Computed values

Rh on the Zn site in cubic ordered ZnSe0.25S0.75 [P-43m] (alloy with ordered site occupancies) was studied in r2SCAN (remark: this charge state isn't settled), where its Bader charge of the Rh atom in charge state +1 equals 0.57 e.